First-principles data

AgAlSeSO8 [Cm] / r2SCAN (remark: doubtful: the cell and its end members may not have kept one structure) / enthalpy of mixing ΔH_mix from the C2/m end members AgAlSe2O8 and AgAlS2O8 7.951 meV per atom